DFT results

Compound	Space group	System	Functional	Maximum host-atom displacement [Å]
TiGeCSi	P3m1, #156	neutral Ge self-interstitial (Ge(i)), periodic cell with 36 atoms	DFT (PBEsol)	3.212
In2NP	P3m1, #156	neutral Li interstitial (Li(i)), periodic cell with 36 atoms	DFT (PBEsol)	0.199
Sn2Si4C3Ge3	Pmm2, #25	neutral C self-interstitial (C(i)), periodic cell with 24 atoms	DFT (PBEsol)	1.378
MoN	P63/mmc	neutral N interstitial, 32-atom cell	DFT-LDA	0.481
PtSeTe	P3m1	neutral F interstitial, 27-atom cell	PBE+D3(BJ)	0.213
CdInAlO4	R3m, #160	neutral O monovacancy (V(O)) (site 2 of 4), periodic cell with 28 atoms	DFT (PBE)	0.261
theta-Al2O3	C2/m	neutral O interstitial, 60-atom cell	DFT (PBE)	0.329
CrB-type MoB	-	neutral O interstitial (O(i)), periodic cell with 28 atoms	DFT (PBEsol)	0.287
ordered Ta0.5Nb0.5S1.5Se0.5	P3m1, #156	neutral C interstitial (C(i)), periodic cell with 24 atoms	rev-vdW-DF2	0.201
orthorhombic tridymite (SiO2)	C2221	neutral Cu interstitial, 36-atom cell	DFT (PBEsol)	0.958
LiIn	Pm-3m, #221	neutral N interstitial (N(i)), periodic cell with 32 atoms	DFT (PBEsol)	0.424
ordered Sn0.125Si0.375Ge0.5	Amm2, #38	neutral Si self-interstitial (Si(i)), periodic cell with 32 atoms	DFT (PBE)	0.203
YNi2B2C	I4/mmm, #139	neutral B self-interstitial (B(i)), periodic cell with 30 atoms	DFT (PBEsol)	0.175
Pt	I4/mmm, #139	neutral H interstitial (H(i)), biaxially strained by -1% in the (001) plane, cell of 27 atoms	DFT (PBE)	0.041
Pb6SnSe7	I4/mmm, #139	neutral Pb self-interstitial (Pb(i)), periodic cell with 28 atoms	DFT (PBE)	0.540
trigonal Se	-	neutral H interstitial (H(i)), periodic cell with 27 atoms	DFT (PBEsol)	0.321